GaAl2PAs2 (010) surface (Imm2), 12.0 Å thin film
functional: HSE06
ionization potential: 5.73 eV

AlVC2 (10-10) surface (P6_3mc), 5.7 Å thin film
functional: PBEsol
ionization potential: 5.22 eV

InAlPAs (11-20) surface (R3m), 10.3 Å thin film
functional: PBE
ionization potential: 5.17 eV

Sn2SSe (Pmc2_1), free-standing 2D crystal, 4-layer
functional: r2SCAN
remark: doubtful
ionization potential: 4.62 eV

Al2PSb (11-20) surface (P3m1), 6.1 Å thin film
functional: PBEsol
ionization potential: 5.10 eV

MoWS4 (C2/m), free-standing 2D crystal, 3-layer
functional: PBE+D3(BJ)
ionization potential: 5.23 eV

W2Se3Te (Pmc21), sheet, 2 layers
functional: HSE06@PBE
remark: doubtful
ionization potential: 5.30 eV

HfSSe (C2/m), free-standing 2D crystal, 3-layer
functional: r2SCAN+D3(BJ)
ionization potential: 6.15 eV

Cs3BrI2 (110) surface (P4/mmm), 12.5 Å thin film
functional: RPBE
ionization potential: 4.97 eV

SnBiSbTe4, neutral bismuth on the antimony site (Bi_Sb) in a sheet, 28-atom simulation cell
functional: HSEsol
remark: doubtful
ionization potential: 5.42 eV

InTl2GaSe4 (P2/m), (110) surface, 17.0 Å film
functional: PBE
ionization potential: 4.62 eV

InAs, (110) film, about 9 Å thick, with P for the outermost As
functional: WC
ionization potential: 5.07 eV

SrCaO2 (11-20) surface (P-6m2), 3.4 Å thin film
functional: PBE+D3(BJ)
ionization potential: 1.74 eV

Cd2SSe (100) surface (Pmn2_1), 8.4 Å thin film
functional: PBEsol
ionization potential: 5.84 eV

W4TeS7, free-standing 2D crystal
functional: HSE06
remark: doubtful: the step to a band edge, which was taken from another method's bands, may not hold here
ionization potential: 6.03 eV

Sr3P4 (Fdd2), (010) surface, 4.3 Å film
functional: PBEsol
ionization potential: 3.29 eV

Al2NP (R3m), (11-20) surface, 3.4 Å film
functional: PBE
ionization potential: 5.86 eV

orthorhombic BaCl2 (010) surface (Pnma), 4.7 Å thin film
functional: PBEsol
ionization potential: 7.80 eV

SnZnSe2 (R3m), sheet, 2 layers
functional: LDA
remark: doubtful
ionization potential: 6.31 eV

Cd3HgTe4 (010) surface (Cm), 6.9 Å thin film
functional: PBEsol
ionization potential: 5.38 eV

HfGeO4 (100) surface (Cmmm), 6.6 Å thin film
functional: BLYP
ionization potential: 7.88 eV

Al6As5P (10-10) surface (P31m), 6.0 Å thin film
functional: WC
ionization potential: 5.42 eV

Si6As5P, free-standing 2D crystal
functional: PBE+D3(BJ)
remark: doubtful
ionization potential: 5.43 eV

α-PbO2-type GeO2 (100) surface, 4.4 Å thin film
functional: revPBE
ionization potential: 7.89 eV